Simulation summary

With r2SCAN, we obtain for MgMn7H6 (magnesium manganese hydride) (Fm-3m, no. 225) a shear modulus of 67 GPa and a Young's modulus of 162 GPa.
With r2SCAN, we obtain for Li2Ti2VN5 (lithium titanium vanadium nitride) (P-1, no. 2) a calculated band gap of 0.64 eV.
With r2SCAN, we obtain for MnPd2Zn3 (P4/mmm) a volume of 14.1 Å³/atom.
With r2SCAN, we obtain for Zn2InO4 (zinc indium oxide) (P-1, no. 2) an energy of formation of -1.54 eV/atom.